First-principles data

Compound & Space group & System & Theory & Formation energy [eV per atom] & experiment \\
\hline
Y$_{2}$Mo$_{3}$N$_{6}$ & P-62m & - & r2SCAN meta-GGA & -1.10 & - \\
Fe$_{3}$Sc$_{5}$O$_{12}$ & P-6m2 & - & r2SCAN meta-GGA & -2.98 & - \\
bismuth indate & Pnma & no spin & r2SCAN meta-GGA & -1.53 & - \\
Bi$_{2}$Sn$_{2}$O$_{5}$ & P-4m2 & - & r2SCAN+rVV10 & -1.27 & - \\
Y$_{2}$RuO$_{5}$(O$_{2}$) & P-1 & - & r2SCAN+rVV10 & -2.38 & - \\
ZrMo$_{2}$O$_{7}$ & Pnna & - & r2SCAN+rVV10 & -2.56 & - \\
Co$_{3}$Ag$_{3}$Sb$_{4}$ & P1 & - & r2SCAN+rVV10 & 0.01 & - \\
ponomarevite (K$_{4}$Cu$_{4}$OCl$_{10}$) & - & - & r2SCAN+U & -1.41 & - \\
B2 rubidium bromide & - & no spin & r2SCAN meta-GGA & -1.97 & RbBr (B1, Fm-3m): formation enthalpy = -389.1 kJ/mol, or -2.016 eV/atom (298 K) \\
Bi2Sb2S3 & R-3m & - & r2SCAN+rVV10 & -0.29 & - \\
V$_{2}$Pd$_{3}$Au & Cm & - & r2SCAN meta-GGA & -0.29 & - \\
CuSnCl$_{3}$ & R-3c & - & rev-vdW-DF2 & -0.89 & - \\
Ti$_{2}$GeO$_{6}$ & P321 & - & r2SCAN+rVV10 & -2.86 & - \\
BaAg4O3 & I-4 & - & r2SCAN meta-GGA & -0.81 & - \\
CuTiO3 & Cc & - & r2SCAN+U & -2.23 & - \\
Co$_{6}$CuP$_{4}$ & P-6m2 & - & r2SCAN meta-GGA & -0.41 & - \\
Rh$_{2}$SiSe$_{5}$ & Cm & - & r2SCAN+rVV10 & -0.45 & - \\
FeWO$_{3}$F$_{3}$ & R3 & - & r2SCAN meta-GGA & -2.45 & - \\
Ba$_{2}$Sn & Pnma & - & r2SCAN meta-GGA & -0.77 & - \\
Fe$_{3}$GaO$_{6}$ & P3 & - & HSE06 hybrid DFT & -1.79 & - \\
cubic germanium selenide & - & - & DFT (PBEsol) & -0.24 & GeSe (Pnma): formation enthalpy = -50.3 kJ/mol, or -0.261 eV/atom (298.15 K, fluorine combustion calorimetry) \\
CaSeO4 & I41/a & - & r2SCAN meta-GGA & -1.81 & CaSeO4 (phase not stated): formation enthalpy = -265.25 kcal/mol (298 K) \\
LiAt & P63mc & - & r2SCAN+rVV10 & -1.14 & - \\
MgNi$_{2}$Pd$_{9}$Te$_{2}$ & P4mm & - & r2SCAN meta-GGA & -0.25 & - \\
SrRhAl & P213 & - & r2SCAN meta-GGA & -0.56 & - \\
Sr$_{4}$SnO$_{5}$ & P2$_{1}$/m & - & r2SCAN meta-GGA & -2.66 & - \\
Ag4MnO3S & P1 & - & r2SCAN+rVV10 & -0.90 & - \\
rock-salt scandium bismuthide & - & - & r2SCAN+rVV10 & -0.86 & - \\
Lu2AlWN5 & C2/m & no spin & r2SCAN meta-GGA & -1.30 & - \\
VSi2N4 & P63/mmc & - & r2SCAN meta-GGA & -1.15 & - \\
Y$_{2}$Mn$_{3}$Ni & R-3m & - & DFT-LDA & 0.00 & - \\
Mn$_{2}$FeOsO$_{6}$ & R3 & - & r2SCAN+U & -1.70 & - \\